Computed values

TiN(100) + 16.8 O/nm² (adsorbed on the bare surface), reaction 1/2 O2(g) → O(surface), in-plane supercell area: 0.71 nm2 by rev-vdW-DF2//r²SCAN+rVV10 (remark: not checked against measurements; a rebuilt layer, which a real surface needn't reach; the slab may be too thin) => avg. reaction energy, zero to current coverage -3.10 eV, ΔEr averaged over the coverage interval starting at 11.2 nm⁻² and ending at this coverage -3.22 eV
S on the Ni site at the (110) twin boundary in MnP-type NiSi, most favorable segregation site, 1 solute per 0.68 nm² by r2SCAN meta-GGA => d_min(S-Ni) at the S solute 2.25 Å, d_min(S-Si) at the S solute 2.25 Å, Q_Bader(S solute) -1.41 e, volume of the Voronoi polyhedron around the S solute 13.1 Å^3
transition state of the gas-phase silylation Rh(EtCp)(chd) + SiH4 → Rh(SiH3)(chd) + EtCpH, singlet path, step 2 of 2; EtCpH: 1-ethylcyclopentadiene, chd: 1,3-cyclohexadiene by ωB97X-D3(BJ) => imaginary frequency ν‡ (absolute value) 807 cm⁻¹, Rh–H bond length (additional bond between the reactants) 1.68 Å, bond order (Mayer) of the additional Rh···H bonding interaction between the reactants 0.45, sum of Hirshfeld charges on the atoms of the first reactant 0.15 e
bare alpha-Al2O3 (0001), O atom (bonded to H and C) of intact adsorbed acetic acid, coverage = 0.73/nm2 by PBEsol ΔSCF on r²SCAN+rVV10 geometries (remark: at best metastable, as a reacted form is lower; less sure, as electrons probably drifted into a level that the hole pulls down) => O 1s core-level binding energy (CLBE, from the surface's pre-adsorption vacuum level, aligned to one measured peak) 540.85 eV, ΔBE(O 1s) vs. the substrate peak 5.39 eV
POF⁻(g) → PF(g) + O⁻(g) by ωB97M-V//ωB97X-D3(BJ) (remark: not checked against measurements) => dissociation energy at 0 K 6.36 eV
near-interface Si dangling-bond defect backed by one N and two C at nitrided SiO2 on 4H-SiC(11-20), 0.6 Å into the 4H-SiC from interface 1, total charge +1, reaction: Si-H + H in a bond of the channel → bare Si + H2 by r²SCAN + transition-state theory with a kT/h prefactor (remark: one path at one site in one model; the bonds that change differ from those named; the same calculation in HSE06 missed its lab check) => log10 of the ZPE-corrected forward rate constant in s⁻¹ at 125 °C 4.4, log10 of the ZPE-corrected forward rate constant in s⁻¹ at 400 °C 8.1, zero-point-corrected log10 of the reverse reaction rate in s⁻¹ at 125 °C 0.5, zero-point-corrected log10 of the reverse reaction rate in s⁻¹ at 400 °C 5.8
SnO2 (P42/mnm) with Mo on 6.25% of the Sn sites (1.7×10²¹ cm⁻³), periodic array of neutral dopants, at the undoped r2SCAN lattice, no spin-orbit coupling by HSE06 on r²SCAN geometries (remark: not checked against measurements) => calculated mean energy of the second-lowest majority-spin Mo d level in the gap (above the valence band edge) 2.12 eV, calculated bottom of the second-lowest majority-spin Mo d level in the gap (above the valence band edge) 2.10 eV, calculated top of the second-lowest majority-spin Mo d level in the gap (above the valence band edge) 2.14 eV, filling of the second-lowest majority-spin Mo d level in the gap 100 %, share on Mo of the second-lowest majority-spin Mo d level in the gap 70 %
RuO4* → RuO3* + O* on Ru(0001) precovered with 5.9 O/nm², periodic surface cell of 1.02 square nanometres by rev-vdW-DF2 (remark: this method missed its lab check on clean surfaces' barriers; no saddle was found on the path; the clean surface's value is doubtful) => gas-referenced peak energy of the proposed pathway relative to that on the bare surface 1.12 eV
an isolated pair of neutral C and Ge atoms, lowest electronic state found, classical scattering by the repulsive part of the potential, Ge striking C at rest, by laboratory energy by scalar-relativistic r²SCAN (remark: not checked against measurements) => nuclear stopping power per unit atomic number density at 705 eV 368 eV Å², nuclear stopping power per unit atomic number density at 2114 eV 607 eV Å², nuclear stopping power per unit atomic number density at 7047 eV 958 eV Å², nuclear stopping power per unit atomic number density at 21141 eV 1200 eV Å²
silanol-terminated SiO2 (α-cristobalite, (101) face) with 4.9 single ≡Si–OH sites per nm², surface O atom (bonded to H and Si, and to Hf of the adsorbate; donating an H bond to Br; 0.3 Å below the adsorbate-free surface's top heavy atom) beside intact adsorbed HfBr4, coverage = 0.61/nm2 by HSE06 ΔSCF on r²SCAN+rVV10 geometries (remark: its lab check passed, but had no case like this) => O 1s core-level binding energy (CLBE, from the surface's pre-adsorption vacuum level, aligned to one measured peak) 539.00 eV, ΔBE(O 1s) vs. the substrate peak 1.05 eV
the aqueous reaction H3PO4 + Si(OH)(OSiH3)3 → Si(OH)(OSiH3)2(OP(O)(OH)2) + SiH3(OH), undissociated molecules at 1 mol/L in pure water, no explicit solvent by ωB97M-V/C-PCM//B3LYP-D4 (remark: checked against only a few measurements) => ΔG at 25 °C 12.2 kJ/mol
gas-phase dissociative electron attachment e⁻ + IrCp → Ir + Cp⁻ by PBE0-D3(BJ)//ωB97X-D3(BJ) (remark: not checked against measurements; includes a large, rough spin-orbit shift) => thermochemical threshold Eth(0 K) 1.18 eV
dissociation of adsorbed CH3NH2 into adsorbed CH3NH and H on the Al/Ir-terminated IrAl(110) surface by rev-vdW-DF2 (remark: not checked against measurements) => ΔE_rxn (species adsorbed separately) -0.14 eV
reaction Ta(C2H5)I4* + H* → TaI4* + C2H6* on Al-terminated Al3Ta(110) by optB88-vdW//rev-vdW-DF2 (remark: this method puts whole depositions too far uphill) => ΔE_rxn (species adsorbed separately) -1.61 eV
a-InGaZnO4, Ga atom (with a share of the trapped electrons; neighbours O at 1.90, 1.92 and 1.94 Å; nearest metal Zn at 2.59 Å; 3.98 Å from the defect) at an O vacancy holding one H (charge -1; as H on metal; the missing O was bonded to 1 In, 2 Ga and 1 Zn; nearest metals Ga at 1.8 Å, Ga at 2.1 Å, In at 2.3 Å, Zn at 2.4 Å and In at 3.7 Å) by HSE06 ΔSCF on r²SCAN geometries (remark: not checked against measurements; a learned potential made the glass; metals trap two of the electrons, and in HSE06 such forms are almost never as stable as charge +1; without the cell's charged background, about 0.2 eV higher per unit of positive charge) => Ga 2p core-level shift (CLS) from the mean Ga binding energy in the pristine film -0.52 eV
formation of Si(OH)3(OP(O)(OH)2) and Hf(OH)4 from Si(OH)3(OHf(OH)3) and H3PO4 in water, un-ionized molecules at 1 M in pure water, without explicit solvation by ωB97M-V/SMD//B3LYP-D4 (remark: checked against only a few measurements) => ΔG at 25 °C 22.6 kJ/mol, change in electronic energy on reaction 22.2 kJ/mol
half-Heusler LiInSn, after r2SCAN structural relaxation by r2SCAN meta-GGA (remark: its Fermi surface is small, so slight doping could change this greatly) => specific Sharvin conductance, (001) plane 0.0375 ×10¹⁵ S/m², specific Sharvin conductance, (110) plane 0.0364 ×10¹⁵ S/m², specific Sharvin conductance, (111) plane 0.0350 ×10¹⁵ S/m²
Σ53 (6-41)[11-2] symmetric tilt grain boundary in bcc Mo by PBEsol + Landauer transport (remark: the same calculation in r2SCAN missed its lab check) => area-specific resistance 0.763 fΩ m², mean reflection coefficient for electrons 48.4 %, Landauer conductance per unit area 0.6349 ×10¹⁵ S/m²
4H-SiC (P63mc) with N on 1.56% of the Si sites (7.6×10²⁰ cm⁻³), periodic array of neutral dopants, site beside 4 C (quasi-cubic), at the undoped r2SCAN lattice, site symmetry m by r2SCAN meta-GGA (remark: not checked against measurements; another form is close in energy, and other methods may prefer it) => mean N nearest-neighbour bond length 1.801 Å, minimum nearest-neighbour distance of N 1.595 Å, longest N nearest-neighbor bond length 2.414 Å, deviation of the nitrogen position from the ideal site 0.31 Å, total magnetic moment per dopant 1 μ_B, mean bond distance between the atom to be replaced and its first neighbours in the perfect host crystal 1.885 Å
gallium interstitial in hydrogenated silicon nitride glass (SiN:H), 20 at.% hydrogen, defect charge +3, energetically preferred site of each cell, arithmetic mean over cells by r2SCAN meta-GGA (remark: the glass is a bond-switching model; the guest binds to a flaw of the glass in some cells) => atoms-in-molecules (AIM) charge on Ga 1.67 e, total magnetic moment 0 μ_B
CH3CH(CH2)NCHCNC(CH2)CH3 on Ni-terminated δ-Ni2Si(100), axes b < a < c by optB88-vdW//rev-vdW-DF2 (remark: the same calculation in rev-vdW-DF2 missed its lab check) => energy of formation from CH4(g), NH3(g) and H2(g) 7.75 eV
HF-mediated Si–Ge bond scission in the SiGe model cluster SiH2(OH)-Ge(GeH3)3 in water, associative pathway, 3 additional explicit waters, etchant concentration 1 mol/L by r²SCAN-D4/SMD//B3LYP-D4 (remark: this method missed its lab check; in ωB97M-V/SMD it lies below a neighboring minimum, so is no barrier from that side) => G_rel(TS2) at 25 °C (Si–Ge bond rupture, isolated reactants = 0) 48.2 kJ/mol
a-Ga2O3, Ga atom (bonded to 5 O; to 4 O without the defect; 3.91 Å from the defect) at an O vacancy (charge 0; the missing O was bonded to 3 Ga; nearest metals Ga at 1.7 Å, Ga at 1.9 Å, Ga at 3.1 Å, Ga at 3.2 Å and Ga at 3.7 Å) by HSE06 on r²SCAN geometries (remark: such values missed their lab check; a learned potential made the glass; includes a lasting rearrangement of the glass) => ⁷¹Ga quadrupole coupling C_Q (eQV_zz/h) 13.3 MHz
HCOOH adsorbed on bare monoclinic HfO2(-111), coverage 0.76 per nm², intact by r²SCAN+rVV10 (remark: at best metastable, as a reacted form is lower in r2SCAN+rVV10) => shortest interfacial O-Hf bond, adsorbate O to substrate Hf 2.11 Å, shortest interfacial C-O bond, adsorbate C to substrate O 1.39 Å, maximum change in C–O bond length upon adsorption 0.192 Å, maximum change in O–H bond length upon adsorption -0.006 Å, maximum change in C–H bond length upon adsorption -0.003 Å
wurtzite AlN with Ca on 16.7% of the cation sites and Ti on 16.7% of the cation sites, stress-free, one quasi-random Al32Ca8Ti8N48 cell by DFT-LDA (remark: not checked against measurements) => a-axis lattice constant 3.229 Å, unit-cell edge c 5.041 Å
amorphous indium-zinc oxide (1:1 In:Zn), In atom (bonded to 6 O; 3.47 Å from the defect) at an O vacancy holding one H (charge +1; as H on metal; the missing O was bonded to 1 In and 3 Zn; nearest metals Zn at 1.9 Å, Zn at 2.0 Å, Zn at 2.2 Å, In at 2.4 Å and Zn at 3.0 Å) by r2SCAN meta-GGA (remark: not checked against measurements; a learned potential made the glass; without the cell's charged background, about 0.2 eV higher per unit of positive charge; with the core hole its sign may differ) => In 1s binding energy shift in the initial-state approximation, relative to the In mean in the pristine film -0.07 eV, ΔEB(In 1s, initial state) with respect to the same site in the defect-free cell 0.13 eV
adsorbed CH2 on Si-terminated tetragonal MoSi2(112) by rev-vdW-DF2 => nearest-neighbour C_ads–Si_surf distance 1.90 Å, C–H bond distance in the adsorbate 1.10 Å
IrO(CH2CHCHCH2)(ads) → IrO(ads) + CH2CHCHCH2(ads) on Ir(211) by r²SCAN+rVV10//rev-vdW-DF2 (remark: the same calculation in rev-vdW-DF2 missed its lab check; the barrier may be far too high, as the path may not begin at the reactant's lowest pose) => activation energy from the adsorbed reactant 0.48 eV
chlorine substituting for oxygen in amorphous gallium zinc oxide with Ga:Zn = 1:1, EF at CBM, vs. ½Cl2 and ½O2, original O-site coordination: 1 Ga (1.79 Å) + 2 Zn (1.90, 1.95 Å) by DD-PBE0 (remark: a learned potential made the glass; not checked against measurements; one site in one model; the ion has left its site, so it's more like an interstitial near a neutral vacancy) => defect formation energy E^f[X^q] for q = -1 1.21 eV
amorphous Si3N4 with 4.3×10¹⁴ cm⁻² NH2 and 4.3×10¹⁴ cm⁻² NH, reaction Ru(dmbd)(CO)3 → Ru(dmbd)(CO)2* + CO (Ru(dmbd)(CO)3 = tricarbonyl(2,3-dimethylbutadiene)ruthenium) at a full inhibitor layer of butanal (bound by butanal → C4H8O*; 0.9 per nm²), 1.16 nm² periodic slab model by ωB97M-V//r²SCAN+rVV10 (remark: not checked against measurements; a spectator ligand has slipped on or left its metal; its edge-sharing tetrahedra may be unusually reactive; one patch of a glass that a learned potential made; the slab has a lower form) => energy of the separated products relative to the separated reactants 1.15 eV
the gas-phase ion-pair formation e⁻ + InMe2(SH) → InMe(SH)⁺ + CH3⁻ + e⁻ by CCSD(T)//ωB97X-D3(BJ) (remark: not checked against measurements) => thermochemical threshold Eth(0 K) 9.18 eV
reaction cyclo[CH(Si)CHCHCHCH]* → (Cp)* + Si* on Si-terminated C54-TiSi2(111) by rev-vdW-DF2 (remark: the surface itself rearranges) => breaking Si-C bond distance at the TS 2.40 Å, ν_imag of the transition state (magnitude, slab frozen) 65 cm⁻¹, total net Bader charge of the adsorbed species in the TS geometry -0.45 e, ΔZPE‡ (forward) -0.03 eV